Computed values

NaBa2O in Cmme, #67; r2SCAN+rVV10; lowest Drude plasma frequency in any crystal direction 2.07 eV; largest principal plasma frequency 2.65 eV; √⟨v_F²⟩ 4.47 10⁵ m/s; electron mean free path–resistivity product λρ_0 39.8 10⁻¹⁶ Ω m²; (ρλ)_min (best transport axis) 33.0 10⁻¹⁶ Ω m²; resistivity–mean free path product along the least favorable axis 49.3 10⁻¹⁶ Ω m²
CaPd2P2 in I4/mmm, #139; DFT-r2SCAN; lowest Drude plasma frequency in any crystal direction 4.47 eV; largest principal plasma frequency 6.17 eV; √⟨v_F²⟩ 6.91 10⁵ m/s; electron mean free path–resistivity product λρ_0 13.2 10⁻¹⁶ Ω m²; (ρλ)_min (best transport axis) 9.6 10⁻¹⁶ Ω m²; resistivity–mean free path product along the least favorable axis 16.2 10⁻¹⁶ Ω m²
Ca2Ga2I in P63/mmc; DFT-r2SCAN; lowest Drude plasma frequency in any crystal direction 0.60 eV; largest principal plasma frequency 2.53 eV; √⟨v_F²⟩ 4.48 10⁵ m/s; electron mean free path–resistivity product λρ_0 50.2 10⁻¹⁶ Ω m²; (ρλ)_min (best transport axis) 34.4 10⁻¹⁶ Ω m²; resistivity–mean free path product along the least favorable axis 592.6 10⁻¹⁶ Ω m²
TiIrGa in Pnma, #62; DFT-PBE; lowest Drude plasma frequency in any crystal direction 2.29 eV; largest principal plasma frequency 3.17 eV; √⟨v_F²⟩ 3.09 10⁵ m/s; electron mean free path–resistivity product λρ_0 18.9 10⁻¹⁶ Ω m²; (ρλ)_min (best transport axis) 15.6 10⁻¹⁶ Ω m²; resistivity–mean free path product along the least favorable axis 29.8 10⁻¹⁶ Ω m²
YCuIn in P-62m, #189; DFT-r2SCAN; lowest Drude plasma frequency in any crystal direction 2.41 eV; largest principal plasma frequency 5.31 eV; √⟨v_F²⟩ 5.32 10⁵ m/s; electron mean free path–resistivity product λρ_0 20.3 10⁻¹⁶ Ω m²; (ρλ)_min (best transport axis) 10.1 10⁻¹⁶ Ω m²; resistivity–mean free path product along the least favorable axis 41.1 10⁻¹⁶ Ω m²
Y3Ag3Hg2 in P-62m, #189; DFT-r2SCAN; lowest Drude plasma frequency in any crystal direction 2.64 eV; largest principal plasma frequency 4.75 eV; √⟨v_F²⟩ 3.54 10⁵ m/s; electron mean free path–resistivity product λρ_0 18.1 10⁻¹⁶ Ω m²; (ρλ)_min (best transport axis) 10.6 10⁻¹⁶ Ω m²; resistivity–mean free path product along the least favorable axis 27.9 10⁻¹⁶ Ω m²
BaIrN in P4/mmm; PBE+D3; lowest Drude plasma frequency in any crystal direction 2.06 eV; largest principal plasma frequency 8.98 eV; √⟨v_F²⟩ 8.86 10⁵ m/s; electron mean free path–resistivity product λρ_0 15.1 10⁻¹⁶ Ω m²; (ρλ)_min (best transport axis) 5.8 10⁻¹⁶ Ω m²; resistivity–mean free path product along the least favorable axis 73.5 10⁻¹⁶ Ω m²
Nb5S in Amm2, #38; DFT-PBE; lowest Drude plasma frequency in any crystal direction 2.02 eV; largest principal plasma frequency 5.08 eV; √⟨v_F²⟩ 3.23 10⁵ m/s; electron mean free path–resistivity product λρ_0 10.6 10⁻¹⁶ Ω m²; (ρλ)_min (best transport axis) 6.9 10⁻¹⁶ Ω m²; resistivity–mean free path product along the least favorable axis 35.5 10⁻¹⁶ Ω m²
Sr2PtGaGe2 in P-6m2, #187; DFT-PBEsol; lowest Drude plasma frequency in any crystal direction 0.74 eV; largest principal plasma frequency 4.18 eV; √⟨v_F²⟩ 6.42 10⁵ m/s; electron mean free path–resistivity product λρ_0 31.7 10⁻¹⁶ Ω m²; (ρλ)_min (best transport axis) 22.4 10⁻¹⁶ Ω m²; resistivity–mean free path product along the least favorable axis 187.5 10⁻¹⁶ Ω m²
Nb2CAs MAX phase in P63/mmc; DFT-r2SCAN; lowest Drude plasma frequency in any crystal direction 4.81 eV; largest principal plasma frequency 5.80 eV; √⟨v_F²⟩ 6.71 10⁵ m/s; electron mean free path–resistivity product λρ_0 12.7 10⁻¹⁶ Ω m²; (ρλ)_min (best transport axis) 10.7 10⁻¹⁶ Ω m²; resistivity–mean free path product along the least favorable axis 14.1 10⁻¹⁶ Ω m²
LiCaGe2 in Pnma, #62; DFT-PBEsol; lowest Drude plasma frequency in any crystal direction 2.25 eV; largest principal plasma frequency 3.63 eV; √⟨v_F²⟩ 4.46 10⁵ m/s; electron mean free path–resistivity product λρ_0 27.9 10⁻¹⁶ Ω m²; (ρλ)_min (best transport axis) 17.9 10⁻¹⁶ Ω m²; resistivity–mean free path product along the least favorable axis 44.1 10⁻¹⁶ Ω m²
RbAu3 in P-62m, #189; DFT-r2SCAN; lowest Drude plasma frequency in any crystal direction 2.48 eV; largest principal plasma frequency 7.70 eV; √⟨v_F²⟩ 13.56 10⁵ m/s; electron mean free path–resistivity product λρ_0 16.5 10⁻¹⁶ Ω m²; (ρλ)_min (best transport axis) 11.9 10⁻¹⁶ Ω m²; resistivity–mean free path product along the least favorable axis 68.3 10⁻¹⁶ Ω m²
LaPd2P2 in I4/mmm, #139; DFT-r2SCAN; lowest Drude plasma frequency in any crystal direction 4.08 eV; largest principal plasma frequency 4.70 eV; √⟨v_F²⟩ 6.56 10⁵ m/s; electron mean free path–resistivity product λρ_0 17.9 10⁻¹⁶ Ω m²; (ρλ)_min (best transport axis) 15.6 10⁻¹⁶ Ω m²; resistivity–mean free path product along the least favorable axis 19.3 10⁻¹⁶ Ω m²
Y2MgNi2 in Cmmm, #65; DFT-PBE; lowest Drude plasma frequency in any crystal direction 3.41 eV; largest principal plasma frequency 4.16 eV; √⟨v_F²⟩ 3.76 10⁵ m/s; electron mean free path–resistivity product λρ_0 14.4 10⁻¹⁶ Ω m²; (ρλ)_min (best transport axis) 11.8 10⁻¹⁶ Ω m²; resistivity–mean free path product along the least favorable axis 16.7 10⁻¹⁶ Ω m²
Hf2SeS in P-6m2, #187; DFT-r2SCAN; lowest Drude plasma frequency in any crystal direction 0.94 eV; largest principal plasma frequency 1.17 eV; √⟨v_F²⟩ 3.41 10⁵ m/s; electron mean free path–resistivity product λρ_0 196.0 10⁻¹⁶ Ω m²; (ρλ)_min (best transport axis) 178.6 10⁻¹⁶ Ω m²; resistivity–mean free path product along the least favorable axis 206.1 10⁻¹⁶ Ω m²
cubic Laves phase ThIr2; DFT-r2SCAN; lowest Drude plasma frequency in any crystal direction 4.13 eV; largest principal plasma frequency 4.13 eV; √⟨v_F²⟩ 3.35 10⁵ m/s; electron mean free path–resistivity product λρ_0 10.4 10⁻¹⁶ Ω m²; (ρλ)_min (best transport axis) 10.4 10⁻¹⁶ Ω m²; resistivity–mean free path product along the least favorable axis 10.4 10⁻¹⁶ Ω m²
LiCaCu4 in P-6m2, #187; DFT-PBE; lowest Drude plasma frequency in any crystal direction 5.20 eV; largest principal plasma frequency 5.60 eV; √⟨v_F²⟩ 6.09 10⁵ m/s; electron mean free path–resistivity product λρ_0 11.4 10⁻¹⁶ Ω m²; (ρλ)_min (best transport axis) 10.7 10⁻¹⁶ Ω m²; resistivity–mean free path product along the least favorable axis 11.8 10⁻¹⁶ Ω m²
HfCuSiAs in P4/nmm, #129; DFT-r2SCAN; lowest Drude plasma frequency in any crystal direction 1.98 eV; largest principal plasma frequency 4.13 eV; √⟨v_F²⟩ 7.26 10⁵ m/s; electron mean free path–resistivity product λρ_0 29.8 10⁻¹⁶ Ω m²; (ρλ)_min (best transport axis) 23.2 10⁻¹⁶ Ω m²; resistivity–mean free path product along the least favorable axis 70.8 10⁻¹⁶ Ω m²
Sc2W2AlC2N in P63/mmc, #194; DFT-r2SCAN; lowest Drude plasma frequency in any crystal direction 1.05 eV; largest principal plasma frequency 1.60 eV; electron mean free path–resistivity product λρ_0 45.5 10⁻¹⁶ Ω m²; (ρλ)_min (best transport axis) 37.2 10⁻¹⁶ Ω m²; resistivity–mean free path product along the least favorable axis 82.9 10⁻¹⁶ Ω m²; √⟨v_F²⟩ 1.73 10⁵ m/s
ThAg2 in P6/mmm, #191; DFT-r2SCAN; lowest Drude plasma frequency in any crystal direction 3.95 eV; largest principal plasma frequency 4.11 eV; √⟨v_F²⟩ 5.51 10⁵ m/s; electron mean free path–resistivity product λρ_0 18.0 10⁻¹⁶ Ω m²; (ρλ)_min (best transport axis) 17.8 10⁻¹⁶ Ω m²; resistivity–mean free path product along the least favorable axis 18.2 10⁻¹⁶ Ω m²
Hg3Tl7 in P63mc, #186; DFT-r2SCAN; lowest Drude plasma frequency in any crystal direction 3.01 eV; largest principal plasma frequency 3.94 eV; √⟨v_F²⟩ 5.72 10⁵ m/s; electron mean free path–resistivity product λρ_0 26.8 10⁻¹⁶ Ω m²; (ρλ)_min (best transport axis) 20.1 10⁻¹⁶ Ω m²; resistivity–mean free path product along the least favorable axis 32.2 10⁻¹⁶ Ω m²
NbW in Cmme; DFT-r2SCAN; lowest Drude plasma frequency in any crystal direction 6.15 eV; largest principal plasma frequency 7.93 eV; √⟨v_F²⟩ 7.45 10⁵ m/s; electron mean free path–resistivity product λρ_0 7.7 10⁻¹⁶ Ω m²; (ρλ)_min (best transport axis) 6.1 10⁻¹⁶ Ω m²; resistivity–mean free path product along the least favorable axis 11.1 10⁻¹⁶ Ω m²